DFT results

| Crystal | Space group | Case | Method | Remark | Result |
|---|---|---|---|---|---|
| H4GeNCl3 | R3 | under 0.5 GPa | HSE06+D3 | - | min. optical phonon freq. at Γ (imag. as negative) 52.33 cm⁻¹ |
| Sr2AgAuPd2Si4 | C222 | - | DFT-PBEsol | - | min. optical phonon freq. at Γ (imag. as negative) 63.79 cm⁻¹ |
| CdZn2S3 | Cc | - | DFT (LDA) | doubtful: it includes the strain energy of another functional's geometry | E_form -0.8 eV/atom |
| Ta3TiMo2 | P4/mmm | - | DFT-PBEsol | - | E_form -0.1 eV/atom |
| La3FeSb | P4mm | - | DFT-PBEsol | - | min. optical phonon freq. at Γ (imag. as negative) 41.91 cm⁻¹ |
| Y3AgAuIn | I4/mmm | - | DFT (r2SCAN) | - | density of states within about 0.4 eV of the Fermi energy 0.639 states/eV per atom; maximum phonon frequency at Γ (simulation cell) 174.1 cm⁻¹; Y3Ag2In–Y3Au2In mixing energy (P4/mmm endmembers as reference) -3.309 meV per atom |
| θ-Al2Cu | I4/mcm | - | DFT (r2SCAN) | - | density of states within about 0.4 eV of the Fermi energy 0.319 states/eV per atom |
| MgHfIrIn | F-43m | - | hybrid DFT (HSE06) | - | E_form -0.6 eV/atom |